Calculated properties

At the r2SCAN meta-GGA level, neutral Se on the S site (Se_S) (site 2 of 3) in Mo₂S₃Se (space group Pmc2₁) (relative to the pure elements, supercell of 24 atoms) (remark: doubtful: it includes the strain energy of another functional's geometry) shows a ΔEf of 0.46 eV.

At the GGA-PBEsol level, the neutral Mg vacancy (V_Mg) in MgLaGa₂Al (space group I4̄m2) (relative to the pure elements, supercell of 25 atoms) shows a ΔEf of 0.93 eV.

At the HSE06 hybrid DFT level, a neutral Ru vacancy in RuAsO4 (space group I41md) (24-atom cell, from the pure elements) (remark: doubtful: it includes the strain energy of another functional's geometry) shows a ΔEf of 4.22 eV.

According to HSE06 hybrid DFT, the neutral Al vacancy (V_Al) (site 4 of 4) in ScAlN₂ (space group Pm) (relative to the pure elements, supercell of 32 atoms) (remark: doubtful: it includes the strain energy of another functional's geometry) has a ΔEf of 8.88 eV.